First-principles data

LAK gives WMoSe$_{2}$Te$_{2}$ [P-6m2] (+2.25% strain along [1-100], no Poisson relaxation) a mean electron mass of 0.46 electron masses.
PBEsol gives CaZrO$_{3}$ [Cm] (biaxially strained by -2.4% in the (010) plane) a mean electron mass of 1.24 electron masses.
PBEsol predicts that LiAgTa$_{2}$O$_{6}$ [R32] (+3% (0001) biaxial strain, out-of-plane dimension fixed) has a mean electron mass of 0.51 electron masses.
r²SCAN+rVV10 predicts that HfS$_{3}$ [P2$_{1}$/m] (biaxially strained by +1.5% in the (001) plane) has a mean electron mass of 0.66 electron masses.
PW91 predicts that CdAl$_{2}$Se$_{2}$Te$_{2}$ [C2] (biaxially strained by -3% in the (001) plane) has a mean electron mass of 0.21 electron masses.
PBE+D3(BJ) gives Sb$_{2}$Se$_{3}$ [Pnma] (uniaxial strain ∥ [010]: +2%) (remark: doubtful) a mean electron mass of 0.27 electron masses. In the lab, unstrained Sb2Se3 (Pnma) shows an electron mass of 2.2 m_e.
PBEsol predicts that YNbO$_{4}$ [P-4m2] (P = 6 GPa) (remark: doubtful) has a mean electron mass of 0.59 electron masses.
PBEsol predicts that ZnSiO$_{3}$ [Imm2] (+2.4% strain along [100], no Poisson relaxation) has a mean electron mass of 0.31 electron masses.
PBE+D3(BJ) gives ordered MoS$_{1.5}$Te$_{0.5}$ [P3m1] (-4.5% (0001) biaxial strain, out-of-plane dimension fixed) (remark: doubtful: the gap is so narrow that the bands may be inverted) a mean electron mass of 0.46 electron masses.
PBE+D3 gives CaCO$_{3}$ [Pnma] (biaxially strained by +1.6% in the (001) plane) a mean electron mass of 1.34 electron masses.
GLLB-SC gives AlB$_{2}$N$_{3}$ [Cmcm] a mean electron mass of 0.55 electron masses.
PBE gives a 2D slab of ordered W$_{0.5}$Mo$_{0.5}$Se$_{2}$ (ε$_{biax}$ = +1.6% in plane) a mean electron mass of 0.40 electron masses.